| Compound | Space group | System | Functional | Remark | Result |
|---|---|---|---|---|---|
| K2ZrF6 (potassium zirconium fluoride) | #162 | - | r2SCAN | - | formation enthalpy -3.7 eV/atom |
| SrHN | #107 | - | SCAN | - | CBM effective mass 0.32 m0 |
| CdIn2SnO6 (cadmium indium tin oxide) | #148 | - | r2SCAN | - | isotropic shear modulus μ (Hill approximation) 60.94 GPa; E_Hill 159.9 GPa; elastic stiffness coefficient c11 262.0 GPa; elastic stiffness coefficient c12 128.6 GPa; elastic stiffness coefficient c13 79.52 GPa |
| GeC | R-3m | +1.5% biaxial strain in the (10-10) plane | PBEsol | - | computed smallest valence-to-conduction band gap at the same k-point 1.562 eV |
| BeHg3Te4 (beryllium mercury telluride) | #121 | - | r2SCAN+SOC | - | atomic volume 31 Å^3/atom |
| Sc2B (scandium boride) | #166 | fixed Y2B cell | PBEsol+SOC | - | electronic density of states near the Fermi level (within about 0.2 eV) 1.024 states/eV per atom |
| Ba2SnS4 (barium tin sulfide) | #40 | - | WC | doubtful: it includes the strain energy of another functional's geometry | formation enthalpy -1.5 eV/atom |
| Ge2Si5C | #35 | - | PBEsol | - | atomic volume 18 Å^3/atom |
| TiVMo2O6 | R3 | +3.6% biaxial strain in the (0001) plane, other dimensions held | PBEsol | doubtful: it relaxed to a cell whose proportions differ from the given one's by over 8% | wavenumber of the lowest-lying optical phonon at the Brillouin zone centre (negative if imaginary) 26.81 cm-1 |
| SrZn2O3 | Immm | -1.5% biaxial strain in the (001) plane | PBEsol | - | maximum distance from Sr to its first-shell neighbors 2.652 angstrom; perpendicular strain ε⊥ along the (001) normal 1.252 % |
| HfZr2CN2 | #71 | - | optB88-vdW | - | atomic volume 12 Å^3/atom |
| AlB4N5 | I-4m2 | -1.5% biaxial strain in the (001) plane | TPSS | - | computed smallest valence-to-conduction band gap at the same k-point 3.858 eV |
| Cu-Rh-Pt-Al compound CuRhPt2Al4 | #99 | - | PET-OMat-S (machine-learned potential) | - | isotropic shear modulus μ (Hill approximation) 34.11 GPa; E_Hill 95.68 GPa; elastic stiffness coefficient c11 172.4 GPa; elastic stiffness coefficient c12 165.9 GPa; elastic stiffness coefficient c13 147.6 GPa; elastic stiffness coefficient c33 203.8 GPa |
| Zr2TiCu | P4/mmm | +3% biaxial strain in the (100) plane, other dimensions held | r2SCAN | without LO-TO splitting | highest Γ-point phonon frequency 208 cm-1 |
| BaCo2Sb2 (barium cobalt antimonide) | #139 | - | HISS | doubtful: it relaxed to a cell whose proportions differ from the given one's by over 8% | computed band gap 0.0 eV |
| AsSeBr | #156 | fixed AsSeCl cell | r2SCAN0 | - | computed smallest valence-to-conduction band gap at the same k-point 2.088 eV |
| ScTlGeI6 | #149 | - | r2SCAN | - | reciprocal of the direction-averaged inverse hole effective mass 3.821 m0 |
| Hf2TaMo3 | Cmm2 | - | HSE06 | doubtful: it includes the strain energy of another functional's geometry | formation enthalpy 0.1 eV/atom |
| Ba2MgS3 | P-3m1 | - | mBEEF | - | CBM effective mass 0.50 m0 |
| La2PtCu | Amm2 | -3.6% biaxial strain in the (100) plane, other dimensions held | mBEEF | - | electronic density of states near the Fermi level (within about 0.2 eV) 0.843 states/eV per atom; mean magnitude of the group velocity on the Fermi surface 3.936 10⁵ m/s |
| BaSrPb2O6 (barium strontium lead oxide) | #44 | - | LMBJ | - | computed band gap 0.7 eV |
| L12 VPt3 | - | uniaxial strain ε = -1% along [111] | MEAM (force field) | - | wavenumber of the lowest-lying optical phonon at the Brillouin zone centre (negative if imaginary) 126.1 cm-1 |
| HfZr2O (hafnium zirconium oxide) | #65 | - | HSE06 | - | electronic density of states near the Fermi level (within about 0.2 eV) 0.359 states/eV per atom; mean magnitude of the group velocity on the Fermi surface 5.074 10⁵ m/s |
| Ti2C (titanium carbide) | #227 | - | LDA | - | electronic density of states near the Fermi level (within about 0.4 eV) 0.545 states/eV per atom |
| Pd-Au-Ni-Sn compound PdAuNiSn2 | #156 | - | r2SCAN | - | wavenumber of the lowest-lying optical phonon at the Brillouin zone centre (negative if imaginary) 57.21 cm-1 |
| ScInW2N6 | Pm | - | PBEsol | - | wavenumber of the lowest-lying optical phonon at the Brillouin zone centre (negative if imaginary) 49.18 cm-1 |
| Au2ZnSiTe4 | I-4 | - | B1WC | - | computed smallest valence-to-conduction band gap at the same k-point 0.705 eV |
| Zr-Au-In compound ZrAuIn | #63 | - | mTASK | - | computed band gap 0.0 eV |
| HfWS2Te2 | P3m1 | - | r2SCAN+rVV10 | without LO-TO splitting | highest Γ-point phonon frequency 324 cm-1 |
| Ta-W-Ru compound Ta2WRu2 | #107 | fixed Ta2WMo2 cell | r2SCAN | - | ρλ along the c-axis 10.28 10⁻¹⁶ Ω m² |
| Cs3RbPd2Te2Se2 | P1 | - | r2SCAN | - | average nearest-neighbor distance around Se (CN = 2) 2.535 angstrom |
| BeCd3Te2Se2 | #35 | - | BEEF-vdW | - | bulk modulus 42 GPa |